Calculated properties

Calculations on NaCa3IrO6 (R-3c) with DFT-r2SCAN yield a density-of-states mass of conduction electrons of 7.2 mₑ, an effective density of states at the conduction band edge at 300 K of 4.8e+20 cm^-3, an energy difference from the first conduction band to the next with the same spin of 0.00 eV, an effective hole mass of 4.4 mₑ, a density of states effective mass of holes of 10 mₑ and an effective valence band density of states (300 K) of 8.1e+20 cm^-3. With DFT-r2SCAN, we obtain for Ba2In4Ga3Sn (P-4m2) a 11 component of the elastic stiffness tensor in Voigt notation of 60.1 GPa, a 12 component of the elastic stiffness tensor in Voigt notation of 41.7 GPa, a 13 component of the elastic stiffness tensor in Voigt notation of 29.0 GPa, a 33 component of the elastic stiffness tensor in Voigt notation of 80.1 GPa, a 44 component of the elastic stiffness tensor in Voigt notation of 33.5 GPa and a 66 component of the elastic stiffness tensor in Voigt notation of 23.6 GPa. With r²SCAN+rVV10, we obtain for CsLiZrCl6 (P-31c) an average volume per atom of 31.5 Å3/atom. Calculations on C10H19N2O4P (P21) with r²SCAN + SOC yield an electronic band gap at the r2SCAN+SOC level of 5.18 eV. Calculations on Ti6MoIr5 (Cmmm) with DFT-r2SCAN yield an unscreened intraband plasma energy of 4.37 eV, a minimum Drude plasma frequency over polarization directions of 3.52 eV, a position of the lowest plasmon resonance of 11.70 eV, a solar absorptance at zero transmittance of 42 %, a visible light transmittance of a 10 nm film of 12 % and a width of the hyperbolic frequency range of 0.00 eV. With r²SCAN+rVV10, we obtain for SiSe2 (I-42d) an electron effective mass m* of 0.60 mₑ. With DFT-r2SCAN, we obtain for Pd5Cu2Ag5 (C2/m) a reflectance at 450 nm of 52 %, a reflectance at 550 nm of 57 %, a reflectance at 633 nm of 60 % and a reflectance at 650 nm of 60 %. With DFT-r2SCAN, we obtain for BaCa2Au2 (I4/mmm) a Fermi-level DOS including spin-orbit effects of 0.59 per eV per atom. With r²SCAN shifted to the HSE06 gap, we obtain for NaInS2 (R-3m) an index of refraction at 589 nm for light polarized perpendicular to the c-axis of 2.49 and a RI at 589 nm (along c) of 2.37. Calculations on CaZnPBr (R-3m) with DFT-HSE06 yield a calculated electronic band gap of 2.15 eV. With r²SCAN+rVV10, we obtain for C16H16O2S (P-1) an average partial charge on carbon by Bader partitioning of 0.06 e, an average partial charge on hydrogen by Bader partitioning of 0.08 e, an average partial charge on oxygen by Bader partitioning of -1.24 e and an average partial charge on sulfur by Bader partitioning of 0.19 e. With DFT-r2SCAN, we obtain for Ca3Ni6Cu2Al (R-3m) an unscreened intraband plasma energy of 2.96 eV, a minimum Drude plasma frequency over polarization directions of 2.69 eV, a position of the lowest plasmon resonance of 8.35 eV, a localised surface plasmon Q factor (−ε_1/ε_2) for 633 nm light of 0.48, a solar absorptance at zero transmittance of 38 % and a visible light transmittance of a 10 nm film of 28 %.